DFT results

monoclinic Nb<sub>4</sub>Rh<sub>4</sub>AsP<sub>3</sub> (Pm); BEEF-vdW; energy of formation -0.80 eV per atom
tetragonal BaAg<sub>2</sub>Al<sub>2</sub> (I4/mmm); MACE-MPA-0 (machine-learned potential); energy of formation -0.22 eV per atom
Mg3Sc2SiO8 (Cm); DFT-HSE06; energy of formation -3.14 eV per atom
cubic Ti<sub>2</sub>MoCu (Fm-3m); DFT (LDA) (remark: doubtful: it includes the strain energy of another functional's geometry); energy of formation -0.12 eV per atom
V12Al3Sn (Fm-3); OFR2 (remark: doubtful: it includes the strain energy of another functional's geometry); energy of formation -0.14 eV per atom
orthorhombic Ta<sub>2</sub>RuNi<sub>5</sub> (Cmmm); rev-vdW-DF2 (remark: doubtful: it includes the strain energy of another functional's geometry); energy of formation -0.34 eV per atom
orthorhombic Ag<sub>9</sub>Cu (Pmmm); r²SCAN+D3(BJ)-ATM (remark: doubtful: it includes the strain energy of another functional's geometry); energy of formation 0.04 eV per atom
monoclinic Bi<sub>2</sub>S<sub>3</sub>O<sub>12</sub> (C2/c); DFT-HSE06; energy of formation -1.39 eV per atom [lab value: Bi2S3O12 (phase not stated): formation enthalpy = -1.5512 eV/atom (298 K)]
PtNiZn3 (C2/c); r²SCAN+rVV10 (remark: doubtful: it includes the strain energy of another functional's geometry); energy of formation -0.37 eV per atom
rhombohedral Ti<sub>3</sub>S<sub>2</sub>SeTe<sub>3</sub> (R3); HSE06+D3(BJ) (remark: doubtful: it includes the strain energy of another functional's geometry); energy of formation -1.13 eV per atom
Mg2Hg4S2TeSe3 (P1); PET-OMat-S+D3(BJ) (machine-learned potential); energy of formation -0.50 eV per atom
monoclinic Mg<sub>2</sub>ZnV<sub>2</sub>O<sub>8</sub> (C2/m); DFT-HSE06; energy of formation -2.45 eV per atom
rhombohedral RuIr<sub>3</sub>S<sub>8</sub> (R-3); revTPSS (remark: doubtful: it includes the strain energy of another functional's geometry); energy of formation -0.30 eV per atom
orthorhombic ordered LaAl<sub>0.5</sub>Ga<sub>0.5</sub> (Cmcm); DFT-PBEsol; energy of formation -0.53 eV per atom
orthorhombic Zr<sub>2</sub>RhCo (Cmcm); BEEF-vdW; energy of formation -0.54 eV per atom
tetragonal Ta<sub>4</sub>NbC<sub>4</sub> (I4/m); DFT-HSE06 (remark: doubtful: it includes the strain energy of another functional's geometry); energy of formation -0.77 eV per atom
tetragonal Y<sub>4</sub>Cd<sub>2</sub>MgZnAs<sub>4</sub>O<sub>4</sub> (I-42m); DFT (LDA) (remark: doubtful: it includes the strain energy of another functional's geometry); energy of formation -1.98 eV per atom
Ga2Al5Sb7 (R3m); PET-OMat-S (machine-learned potential); energy of formation -0.15 eV per atom
monoclinic Mn<sub>2</sub>CoS<sub>6</sub> (C2/m); r²SCAN+rVV10; energy of formation -0.72 eV per atom
orthorhombic NaCuF<sub>3</sub> (sodium copper trifluoride) (Pnma); DFT-PBEsol (remark: doubtful: it relaxed to a cell whose proportions differ from the given one's by over 8%); energy of formation -2.01 eV per atom
Ni4Pd2InSn (Amm2); RPA@r²SCAN; energy of formation -0.27 eV per atom
tetragonal Ti<sub>2</sub>Mo (I4/mmm); DFT-PBEsol; energy of formation -0.06 eV per atom
tetragonal Cs<sub>2</sub>CuAuBr<sub>6</sub> (I4/mmm); PET-OMAD-S+D3(BJ) (machine-learned potential); energy of formation -1.15 eV per atom
tetragonal Rb<sub>4</sub>OBr<sub>2</sub> (I4/mmm); TPSS (remark: doubtful: it includes the strain energy of another functional's geometry); energy of formation -1.48 eV per atom
tetragonal Y<sub>4</sub>BiTe<sub>3</sub> (I4/mmm); MACE-MPA-0 (machine-learned potential); energy of formation -1.24 eV per atom
monoclinic RbTiSe<sub>2</sub> (C2/c); GAM (remark: doubtful: it includes the strain energy of another functional's geometry); energy of formation -0.94 eV per atom
monoclinic Y<sub>5</sub>ScP<sub>2</sub>As<sub>3</sub>Sb (Cm); DFT-r2SCAN; energy of formation -1.70 eV per atom
VSnS2Se2 (Pm), sheet, 1 layer; MACE-MPA-0 (machine-learned potential) (remark: doubtful: it includes the strain energy of another functional's geometry); energy of formation -0.49 eV per atom
Ta₂ReS₅Se (Cm); r²SCAN+D3(BJ); energy of formation -1.11 eV per atom
orthorhombic Ta<sub>2</sub>TiNb<sub>3</sub>Mo<sub>10</sub> (Amm2); MACE-MPA-0 (machine-learned potential); energy of formation -0.12 eV per atom
tetragonal Ti<sub>4</sub>Co (I4/m); BEEF-vdW (remark: doubtful: it includes the strain energy of another functional's geometry); energy of formation -0.15 eV per atom
cubic YGa<sub>3</sub> (Pm-3m); DFT (LDA) (remark: doubtful: it includes the strain energy of another functional's geometry); energy of formation -0.58 eV per atom